DFT results

the Σ3 (77-8)/(-1-14)[1-10] asymmetric tilt grain boundary in bcc Mo / PBEsol + Landauer transport (remark: the same calculation in r2SCAN missed its lab check) / RA product 0.697 fΩ m² / average reflection probability R for electrons incident from the (77$\bar{8}$) grain 46.4 % / average reflection probability R for electrons incident from the ($\bar{1}$$\bar{1}$4) grain 47.1 % / area-normalised Landauer conductance, G/A 0.6708 ×10¹⁵ S/m²
F dopant at the O site of amorphous In-Zn-O with cation ratio In:Zn = 1:5, E$_{F}$ = E$_{C}$, relative to ½F$_{2}$ and ½O$_{2}$, O site bonded in the pristine host to Zn at 2.02, 2.04 and 2.05 Å and In at 2.30 Å / HSE06 (relaxed in HSE06) (remark: a learned potential made the glass; not checked against measurements; one site in one model; the ion has left its site, so it's more like an interstitial near a neutral vacancy) / E$_{form}$, charge state -1 0.37 eV
gas-phase reaction ZrCl3(OEt) → ZrCl3(OH) + C2H4 / transition-state theory on r2SCAN-D4//PBE0-D3(BJ) (remark: not checked against measurements) / log10 of the high-pressure-limit rate constant in s⁻¹ at 200 °C -12.9 / log10 of the high-pressure-limit rate constant in s⁻¹ at 300 °C -8.3 / log10 of the high-pressure-limit rate constant in s⁻¹ at 400 °C -5.0
InGaZnO$_{4}$ in the amorphous phase, O atom (of a hydroxyl; neighbours Zn at 2.00 Å (which has 5 O), Zn at 2.07 Å (4 O), In at 2.16 Å (6 O); H at 0.994 Å; 0.99 Å from the defect) at interstitial H (charge +1; as a hydroxyl; nearest metals Zn at 2.3 Å, Zn at 2.4 Å, Zn at 2.5 Å, In at 2.5 Å and In at 2.7 Å), 1 eV line broadening, absolute energy scale set by the measured peak of ZnO / r2SCAN with a full core hole (remark: not checked against measurements; a learned potential made the glass) / O K-edge absorption cross section at the 1st of 2 peaks 1.12 Mb / O K-edge XAS peak cross-section (peak 2 of 2) 1.31 Mb
amorphous HfO$_{2}$ with 6.7 OH/nm², reaction O-H* + HfCp2Me2 → O-Hf(C5H5)2Me* + CH4 (HfCp2Me2 = bis(cyclopentadienyl)dimethylhafnium) at a full inhibitor layer of butanethiol (bound by BuSH + OH* → C4H9S* + H2O; 3.3 per nm²), less one molecule per cell,, surface cell area 1.19 nm² / rev-vdW-DF2//r2SCAN+rVV10 (remark: not checked against measurements; one patch of a glass that a learned potential made; the top may be a constrained point on the way into the layer) / transition-state energy relative to the separated reactants -0.26 eV / ΔE$_{TS}$, inhibited minus uninhibited surface, each at its best site 0.01 eV
Ru (space group P6$_{3}$/mmc, no. 194), freestanding (10$\bar{1}$0) thin film (t = 0.47 nm), N = 4 atomic layers, both surfaces ending in Ru, truncated 0.78 Å above the next plane, T = 300 K, J ∥ [1$\bar{2}$10], atomic-sphere-projected weights / r²SCAN / layer-resolved ballistic conductance fraction (layer 1 from the top) 24.5 % / layer-resolved ballistic conductance fraction (layer 2 from the top) 25.5 %
amorphous SiO2 of low density, one Ne atom, at one cell's lowest site, centred 2.91 Å from the nearest atom of the undisturbed glass, closest contact Ne to O 2.93 Å / r2SCAN+rVV10 (remark: not checked against measurements; the glass is a bond-switching model) / binding energy of the dissolved species in the host (free gas as zero, negative if bound) -0.15 eV / zero-point vibrational energy (ZPVE) correction to the solution energy 0.01 eV
InF$_{3}$ (01$\bar{1}$2), reaction In* + 3 F* + 2 Ga(NMe2)3(g) → In vacancy + InF(NMe2)2(g) + 2 GaF(NMe2)2(g) at a top In atom (originally bonded to 6 F), 1.17 nm² supercell / HSE06-D3(BJ)//r2SCAN+rVV10 (remark: r2SCAN+rVV10 missed its lab check on which materials etch) / total reaction energy per atom removed 4.34 eV
elementary step BHBr$_{2}$* + * → BHBr* + Br* on W(110) / rev-vdW-DF2 (remark: not checked against measurements) / reaction energy at infinite separation of the adsorbed species -1.08 eV
C15 Al$_{2}$Ca (space group Fd$\bar{3}$m, no. 227) / PBEsol (remark: not checked against measurements) / product of bulk resistivity and electron mean free path, ρ₀λ, for constant mean free path 11.4 ×10⁻¹⁶ Ω m²
beta-Ga$_{2}$O$_{3}$, carbon in an interstitial position, μ$_{tot}$(q = +3) = 1 μB, μ$_{tot}$(q = +2) = 0 μB, q = +2 in a metastable atomic configuration / DD-r2SCAN (remark: one charge is never the lowest (negative U); a lower electronic state was found; one vibration describes it poorly; the host also self-traps holes; such barriers missed their lab check, and real ones can be far lower) / classical barrier for hole capture at charge state +2 (configuration-coordinate diagram) 0.12 eV / E$_{b}$ (Marcus), hole capture, q = +2 0.06 eV
clean (111) surface of copper, RuO4 adsorbed on a full inhibitor layer of acetic acid (bound by AcOH → C2H3O2* + ½ H2; 6.7 per nm²), at a gas pressure of 10 Pa, in a 1.48 nm² simulation cell / transition-state theory on optB88-vdW//r2SCAN+rVV10 (remark: not checked against measurements; the adsorbed precursor is ionized, so this holds only at about one per cell; with estimated vibrations) / log₁₀ of the equilibrium fractional surface coverage of the undissociated molecule at 250 °C, reactions excluded -4.1